Simulation summary

| crystal | system | method | remark | result |
|---|---|---|---|---|
| non-crystalline Ga-Zn oxide of metal composition Ga:Zn = 1:1 | Ga atom (with a share of the trapped electrons; neighbours O at 1.90, 1.90 and 1.92 Å; nearest metal Zn at 2.34 Å; 1.37 Å from the defect) at an O vacancy (charge 0; the missing O was bonded to 2 Ga and 1 Zn; nearest metals Ga at 1.4 Å, Zn at 1.9 Å, Ga at 2.0 Å, Ga at 3.3 Å and Ga at 3.4 Å) | HSE06 on r2SCAN geometries | such values missed their lab check; a learned potential made the glass | C_Q (e²qQ/h) of ⁷¹Ga -18.4 MHz; electric-field-gradient (EFG) asymmetry η 0.66 |
| amorphous indium gallium zinc oxide with an atomic ratio of In:Ga:Zn = 1:4:1 | Ga atom (bonded to 5 O at 1.91 to 2.04 Å), quenched structure 5, no defects | r2SCAN with semicore states | such values missed their lab check; a learned potential made the glass | C_Q (e²qQ/h) of ⁷¹Ga -12.6 MHz |
| amorphous Ga2O3 | Ga atom (bonded to 4 O at 1.84 to 1.86 Å) (the higher in coupling of 2 such), defect-free, quenched sample 7 | LAK on r2SCAN geometries | such values missed their lab check; a learned potential made the glass | C_Q (e²qQ/h) of ⁷¹Ga 11.2 MHz |
| amorphous Ga-Zn oxide (Ga:Zn = 1:5) | Ga atom (bonded to 4 O at 1.81 to 1.93 Å), defect-free, quenched sample 3 | LAK on r2SCAN geometries | such values missed their lab check; a learned potential made the glass | C_Q (e²qQ/h) of ⁷¹Ga -19.9 MHz |
| non-crystalline In-Ga oxide of metal composition In:Ga = 1:5 | Ga atom (bonded to 4 O at 1.83 to 1.94 Å), quenched structure 5, no defects | r2SCAN with semicore states | such values missed their lab check; a learned potential made the glass | C_Q (e²qQ/h) of ⁷¹Ga 21.1 MHz |
| non-crystalline In-Ga oxide of metal composition In:Ga = 1:1 | Ga atom (bonded to 4 O at 1.83 to 1.88 Å) (the 2nd highest in coupling of 3 such), quenched structure 8, no defects | r2SCAN with semicore states | such values missed their lab check; a learned potential made the glass | C_Q (e²qQ/h) of ⁷¹Ga 18.7 MHz |
| amorphous indium gallium zinc oxide with an atomic ratio of In:Ga:Zn = 3:2:1 | Ga atom (bonded to 4 O; 3.43 Å from the defect) at interstitial H (charge +1; as a hydroxyl; nearest metals In at 2.4 Å, In at 2.6 Å, Ga at 3.0 Å, In at 3.1 Å and In at 3.3 Å) | LAK on r2SCAN geometries | such values missed their lab check; a learned potential made the glass | C_Q (e²qQ/h) of ⁷¹Ga 10.3 MHz |
| amorphous indium gallium zinc oxide with an atomic ratio of In:Ga:Zn = 1:1:2 | Ga atom (neighbours O at 1.83, 1.84 and 1.85 Å; H at 1.62 Å; nearest metal Ga at 3.08 Å; 1.62 Å from the defect) at an O vacancy with one H 3.1 Å away (charge -1; as H on metal; the missing O was bonded to 2 Ga and 1 Zn; the metals nearest to the vacant site are In at 1.8 Å, Zn at 2.1 Å, Ga at 2.7 Å, In at 3.0 Å and Ga at 3.1 Å) | r2SCAN | such values missed their lab check; a learned potential made the glass; it may ionize in a larger cell; metals trap two of the electrons, and in HSE06 such forms are almost never as stable as charge +1 | C_Q (e²qQ/h) of ⁷¹Ga -13.4 MHz; electric-field-gradient (EFG) asymmetry η 0.53 |
| non-crystalline Ga-Zn oxide of metal composition Ga:Zn = 5:1 | Ga atom (bonded to 4 O; 2.84 Å from the defect) at an O vacancy holding two H (charge +2; as one H on metal and a hydroxyl; the missing O was bonded to 3 Ga; nearest metals Ga at 1.6 Å, Ga at 2.6 Å, Ga at 3.0 Å, Ga at 3.3 Å and Ga at 3.3 Å) | LAK on r2SCAN geometries | such values missed their lab check; a learned potential made the glass | C_Q (e²qQ/h) of ⁷¹Ga -19.2 MHz |
| amorphous indium gallium zinc oxide with an atomic ratio of In:Ga:Zn = 1:3:6 | Ga atom (with a share of the trapped electrons; neighbours O at 1.87, 1.99, 2.00 and 2.07 Å; nearest metal Ga at 2.47 Å; 2.6 Å from the defect) at interstitial H (charge -1; as a hydroxyl; nearest metals Zn at 2.4 Å, In at 2.6 Å, Ga at 2.6 Å, Ga at 2.6 Å and Zn at 2.7 Å) | r2SCAN | such values missed their lab check; a learned potential made the glass; metals trap two of the electrons, and in HSE06 such forms are almost never as stable as charge +1 | C_Q (e²qQ/h) of ⁷¹Ga -19.5 MHz; electric-field-gradient (EFG) asymmetry η 0.71 |
| non-crystalline Ga-Zn oxide of metal composition Ga:Zn = 2:1 | Ga atom (bonded to 4 O; 3.65 Å from the defect) at an O vacancy (charge +2; the missing O was bonded to 2 Ga and 1 Zn; nearest metals Ga at 2.3 Å, Zn at 2.3 Å, Ga at 2.4 Å, Ga at 3.1 Å and Ga at 3.4 Å) | r2SCAN | such values missed their lab check; a learned potential made the glass | C_Q (e²qQ/h) of ⁷¹Ga 20.9 MHz; electric-field-gradient (EFG) asymmetry η 0.56 |
| non-crystalline In-Ga oxide of metal composition In:Ga = 1:2 | Ga atom (bonded to 5 O; 3.39 Å from the defect) at an O vacancy holding one H (charge -1; as H on metal; the missing O was bonded to 1 In and 3 Ga; nearest metals Ga at 1.4 Å, Ga at 2.0 Å, Ga at 2.3 Å, In at 3.1 Å and Ga at 3.3 Å) | LAK on r2SCAN geometries | such values missed their lab check; a learned potential made the glass; metals trap two of the electrons, and in HSE06 such forms are almost never as stable as charge +1 | C_Q (e²qQ/h) of ⁷¹Ga 18.0 MHz |
| amorphous indium gallium zinc oxide with an atomic ratio of In:Ga:Zn = 1:3:2 | Ga atom (bonded to 4 O; 2.43 Å from the defect) at an O vacancy with one H 3.8 Å away (charge -1; as H on metal; the missing O was bonded to 3 Ga; the metals nearest to the vacant site are Ga at 1.4 Å, In at 2.1 Å, Zn at 2.4 Å, Ga at 3.3 Å and Ga at 3.4 Å) | r2SCAN | such values missed their lab check; a learned potential made the glass; metals trap two of the electrons, and in HSE06 such forms are almost never as stable as charge +1; the sign means little, as η is near 1 | C_Q (e²qQ/h) of ⁷¹Ga 20.9 MHz; electric-field-gradient (EFG) asymmetry η 0.93 |
| amorphous indium gallium zinc oxide with an atomic ratio of In:Ga:Zn = 2:3:1 | Ga atom (bonded to 5 O; 2.64 Å from the defect) at interstitial H (charge -1; as a hydroxyl; nearest metals In at 2.3 Å, Ga at 2.5 Å, Ga at 2.6 Å, Ga at 2.7 Å and Zn at 3.0 Å) | LAK on r2SCAN geometries | such values missed their lab check; a learned potential made the glass; metals trap two of the electrons, and in HSE06 such forms are almost never as stable as charge +1; includes a lasting rearrangement of the glass | C_Q (e²qQ/h) of ⁷¹Ga -16.2 MHz |
| amorphous In-Ga-Zn oxide (In:Ga:Zn = 2:1:2) | Ga atom (bonded to 5 O; 3.40 Å from the defect) at an O vacancy holding one H (charge -1; as H on metal; the missing O was bonded to 2 In and 2 Zn; nearest metals In at 2.0 Å, Zn at 2.0 Å, In at 2.1 Å, Zn at 2.3 Å and Ga at 3.4 Å) | r2SCAN | such values missed their lab check; a learned potential made the glass; it may ionize in a larger cell; metals trap two of the electrons, and in HSE06 such forms are almost never as stable as charge +1 | C_Q (e²qQ/h) of ⁷¹Ga -14.8 MHz; electric-field-gradient (EFG) asymmetry η 0.56 |
| non-crystalline Ga-Zn oxide of metal composition Ga:Zn = 1:2 | Ga atom (neighbours O at 1.85, 1.87 and 1.88 Å; H at 1.65 Å; nearest metal Zn at 2.97 Å; 1.65 Å from the defect) at an O vacancy holding two H (charge +2; as one H on metal and a hydroxyl; the missing O was bonded to 1 Ga and 3 Zn; nearest metals Ga at 1.7 Å, Zn at 2.1 Å, Zn at 2.3 Å, Zn at 2.9 Å and Ga at 3.4 Å) | LAK on r2SCAN geometries | such values missed their lab check; a learned potential made the glass | C_Q (e²qQ/h) of ⁷¹Ga -11.7 MHz; electric-field-gradient (EFG) asymmetry η 0.62 |
| amorphous indium gallium zinc oxide with an atomic ratio of In:Ga:Zn = 1:2:1 | Ga atom (bonded to 4 O; to 5 O without the defect; 2.38 Å from the defect) at interstitial H (charge +1; as a hydroxyl; nearest metals Zn at 2.4 Å, Ga at 2.4 Å, In at 2.6 Å, In at 2.6 Å and In at 2.7 Å) | LAK on r2SCAN geometries | such values missed their lab check; a learned potential made the glass | C_Q (e²qQ/h) of ⁷¹Ga 16.3 MHz |
| non-crystalline In-Ga oxide of metal composition In:Ga = 2:1 | Ga atom (bonded to 5 O; to 4 O without the defect; 2.42 Å from the defect) at interstitial H (charge -1; as a hydroxyl; nearest metals In at 2.4 Å, Ga at 2.4 Å, In at 2.6 Å, In at 2.6 Å and In at 3.1 Å) | r2SCAN | such values missed their lab check; a learned potential made the glass; metals trap two of the electrons, and in HSE06 such forms are almost never as stable as charge +1; includes a lasting rearrangement of the glass | C_Q (e²qQ/h) of ⁷¹Ga 18.4 MHz; electric-field-gradient (EFG) asymmetry η 0.27 |